DFT results

rev-vdW-DF2 run on gaseous Ta(C5Me5)2H3, from the P21/c structure with 8 formula units per primitive unit cell finished: dipole moment μ = 2.57 D, ⟨Ta–C⟩ = 2.412 Å
optB88-vdW//rev-vdW-DF2 run on NH3 adsorbed on Ir(111) already carrying 7.8 Cl adatoms per square nanometre, supercell area of 1.03 nm² (remark: the same calculation in rev-vdW-DF2 missed its lab check on clean surfaces; the layer rearranges into a higher form than its reference, and a lower one may exist; the search may have missed a lower arrangement of the layer) finished: ΔE_ads (negative for stable adsorption) = -1.60 eV, ΔΔE_ads vs. clean surface (positive = weaker binding) = -0.33 eV
HSE06 on r²SCAN geometries run on amorphous oxide of In and Zn in the atomic ratio 2:1, O atom (bonded to 3 In and 1 Zn; to 3 In without the defect; 2.37 Å from the defect) at an O vacancy holding one H (charge +1; as H on metal; the missing O was bonded to 2 In and 1 Zn; nearest metals Zn at 1.8 Å, In at 2.1 Å, In at 2.6 Å, In at 3.7 Å and Zn at 3.8 Å) (remark: such values missed their lab check; a learned potential made the glass; includes a lasting rearrangement of the glass; the sign means little, as η is near 1) finished: nuclear quadrupole coupling constant C_Q of ¹⁷O = -4.29 MHz
DFT-HSE06 run on monoclinic zirconia (space group P2_1/c, monoclinic), complex of carbon at the oxygen position and tantalum at the zirconium position, lowest-energy configuration for each charge state (remark: not checked against measurements) finished: relaxation volume (charge state -1, electron reservoir at the VBM) = 1.0 Å³, V_rel (q = -1, EF = CBM) = 1.6 Å³, linear strain dependence of the formation energy under in-plane biaxial tension on (001), defect charge -1, Fermi level pinned at the valence band edge = -27 meV/%, strain derivative of the defect formation energy under uniaxial tension along [100], charge state -1, Fermi level at the VBM = -42 meV/%
DFT-PBEsol run on SiC (space group P63mc), wurtzite structure, in shear on (10-10) along [-12-10], other stresses relaxed (remark: the same calculation in r2SCAN missed its lab check) finished: ideal shear strength (ISS) taken as the first peak in true stress = 33.9 GPa
DFT-r2SCAN run on Ti2AlC (space group P63/mmc), N migration by the interstitial mechanism, at the highest saddle for diffusion within the (001) plane, N next to 1 Al and 2 Ti finished: energy ħω of the lower of the two N modes transverse to the diffusion path (frozen lattice) = 52 meV, ħω of N (stiffer of two modes perpendicular to the path, fixed host) = 92 meV
r²SCAN on HSE06 geometries run on cubic indium oxide, cadmium at the indium position, charge 0, spin 1/2, on the In site with 6 O at a mean 2.19 Å, about C2 symmetry, nucleus: In with 6 O at 2.13 to 2.24 Å, 2.24 Å from the atom with the most spin, mean of 2 alike (remark: the sign means little, as η is near 1) finished: ¹¹⁵In nuclear quadrupole coupling constant = 96.3 MHz
DFT-HSE06 run on boron nitride (BN) (space group F-43m, cubic), manganese at the boron position, charge -1, spin 5/2, about Td symmetry, nucleus: Mn with 4 N at 1.86 Å, part of the defect and with the most spin finished: site spin magnetisation (Voronoi-cell integration) = 4.207 electrons, PAW-sphere s spin population of the atom = 0.026 electrons, PAW-sphere p spin population of the atom = 0.150 electrons, Nd↑ − Nd↓ in the atom's PAW sphere = 3.973 electrons
DFT-HSE06 run on V_Si near the HfO2/Si(001) interface, 4.6 Å into the Si from interface 2, the lower (001) face of Si against HfO2, at a site bonded to 4 Si (remark: one site in one model) finished: net spin polarization N↑ − N↓ in charge state +2 = 0.00 Bohr magnetons, smallest Si-Si interatomic distance across the vacant site (charge state +2) = 2.80 Å
B2GP-PLYP-D3(BJ)//ωB97X-D3(BJ) run on gas-phase dissociative ionization e⁻ + GaH2(hmds) → GaH(hmds) + H⁺ + 2 e⁻, hmds: bis(trimethylsilyl)amido (remark: not checked against measurements) finished: 0 K thermochemical threshold energy = 16.89 eV
DFT-r2SCAN run on amorphous In-Ga-Zn oxide (In:Ga:Zn = 1:3:2), O atom (bonded to 1 In and 2 Ga at 1.87 to 2.18 Å), defect-free, quenched sample 8 (remark: such values missed their lab check; a learned potential made the glass) finished: nuclear quadrupole coupling constant C_Q of ¹⁷O = 4.13 MHz, ηQ = 0.83
harmonic transition-state theory on optB88-vdW//rev-vdW-DF2 run on reaction Pt(CH3)3(Cp)* + H* → Pt(CH3)3* + CpH* on Si-terminated PtSi(011) (axes b < a < c) precovered with 2.5 H per nm², supercell area of 1.58 nm² (remark: the same calculation in rev-vdW-DF2 missed its lab check on clean surfaces' barriers; the path may rise further; only an estimate, as no saddle converged; may be too fast, as any rise to the separated fragments isn't counted) finished: log10 of the site-normalized forward rate constant in s⁻¹ at unit coverages, 200 °C = -0.7, log10 of the site-normalized forward rate constant in s⁻¹ at unit coverages, 300 °C = 1.5, log10 of the site-normalized forward rate constant in s⁻¹ at unit coverages, 400 °C = 3.1
DFT (LDA) run on wurtzite-phase ZnO in which sulfur occupies 4.17% of the anion positions, stress: 0, cell: Zn48O46S2, polarization reversal path: lowest found without constraints, formula units switched: 48 (remark: not checked against measurements) finished: transition-state energy for polarization switching, relative to the initial polar state = 63.8 meV per formula unit
DFT-r2SCAN run on W diffusion along the Σ3 (110) twist grain boundary in bcc Mo (remark: this method missed its lab check) finished: diffusion activation energy along [1-12], including any defect formation = 4.13 eV, diffusion activation energy along [1-1-1], including any defect formation = 3.91 eV, activation energy in the easiest direction minus the bulk value = -0.80 eV, lowest grain-boundary diffusion activation energy relative to bulk, including the segregation energy = -0.79 eV
rev-vdW-DF2 run on bare NiAl(110), ordered monolayer of the sulfonic acid C6H6O3S (R-SO3H → RSO3* + ½ H2, R = phenyl), 3.46 molecules per nm², 2 per cell (remark: this kind of calculation missed its lab check) finished: adlayer thickness from the outermost atom of the uncoated surface to that of the adsorbates, disregarding hydrogen = 6.1 Å
DFT-r2SCAN run on molybdenum phosphide (MoP) (space group P-6m2, hexagonal), carbon in an interstitial position, lowest-energy site, C coordinated by 3 Mo and 6 P finished: ħω_min of the three C normal modes (frozen host) = 47 meV, intermediate ħω of the three localized C modes in a rigid host lattice = 71 meV, vibrational quantum hν of C in a rigid host (stiffest of three modes) = 71 meV
DFT-PBEsol run on single W adatom on the W/Al(111) surface alloy with 25% W in the top layer (remark: not checked against measurements; the adatom is partly embedded, or the surface buckles under it; the added element's arrangement is assumed) finished: Ed (hopping, easiest direction) = 2.226 eV, activation barrier for atomic exchange between the adatom and the surface layer = 0.466 eV
DFT-r2SCAN run on amorphous In-Zn oxide (In:Zn = 1:2), Zn atom (bonded to 5 O; 3.63 Å from the defect) at interstitial H (charge +1; as a hydroxyl; nearest metals Zn at 2.5 Å, In at 2.6 Å, Zn at 2.6 Å, Zn at 2.6 Å and In at 3.0 Å) (remark: such values missed their lab check; a learned potential made the glass; includes a lasting rearrangement of the glass; the sign means little, as η is near 1) finished: zinc-67 quadrupolar coupling C_Q = -12.3 MHz, ηQ = 0.98
PBE0-D3(BJ) on r²SCAN+rVV10 geometries run on Si52N56H16 supercell representing Si-rich amorphous SiN:H with 13 at% H, one N2 molecule, at one cell's bottleneck, in a ring of 6 Si and 3 N atoms, centred 1.44 Å from the nearest atom of the undisturbed glass, closest contact N to N 2.18 Å (remark: not checked against measurements; the glass is a bond-switching model; for the intact gas, which may also react with the glass; the gas is partly an ion, which semilocal DFT favours) finished: ETS − E_gas for permeation (TS: highest point of the easiest path through the glass, gas: free-gas reference state) = 4.67 eV, diffusion barrier (highest point on the lowest-barrier path through the glass, relative to the lowest-energy site) = 4.47 eV
DFT-PBEsol run on TiN (space group Fm-3m), (7 11 9) surface, unreconstructed, vicinal to N-ended (111), lowest-energy edge termination in PBEsol at midway chemical potentials, whose least coordinated atom is N with 3 neighbours, with 1 fewer N atom per period than the crystal and its terraces would have (remark: not checked against measurements) finished: surface energy (chemical potentials midway between the pure elements' limits) = 3.3 J/m²
PBEsol on r²SCAN geometries run on diniobium nitride (Nb2N) (space group P-31m, trigonal), tin diffusion via vacancies, Nb-site substitutional–vacancy pair, vacancy also on the Nb site (remark: not checked against measurements; activation energies built on it missed their lab check) finished: Em in the (001) plane = 3.56 eV, upper bound on the barrier to 3D long-range migration, Em = 3.90 eV, highest saddle-point energy for solute jumps, relative to the most stable solute–vacancy pair = 1.09 eV
DFT-HSE06 run on Si3N4 on polar-face Al0.25Ga0.75N, Si atom (bonded to 4 N at 1.69 to 1.77 Å; 1.7 Å from the defect's centre; 4.3 Å into the amorphous Si3N4 from the interface at the N face (000-1) of Al0.25Ga0.75N) at an N dangling bond (backed by two Si) (charge 0; spin moment 1 μB; 3.4 Å into the amorphous Si3N4 from the interface at the N face (000-1) of Al0.25Ga0.75N) in a stack (remark: one small model of the interface) finished: q_IAO(Si) in the ground state = 1.46 e
r²SCAN molecular dynamics run on AlN(0001) with 75% of a monolayer of F, counted per top Al atom, recoil ejection of AlF2 from the surface, Al at z_top − 1.69 Å (z_top = highest atom), AlF2 kicked as one unit along the outward normal with its shared ligands, bonded to the surface via 3 Al-N and 2 F-Al, A = 1.00 nm², T = 0 K, 18.94 eV recoil, single trajectory finished: surface-normal KE of AlF2 at 78.32 fs = 2.05 eV, surface-normal KE of AlF2 at 100.63 fs = 1.49 eV
RPBE on rescaled r²SCAN geometries run on titanium aluminide (TiAl) (space group P4/mmm, tetragonal), free-standing [110] NW (diameter 0.93 nm), Al6Ti6 repeat unit of 12 atoms, indices of the 4-atom cell (remark: this method missed its lab check on elements' work functions) finished: work function Φ = 4.00 eV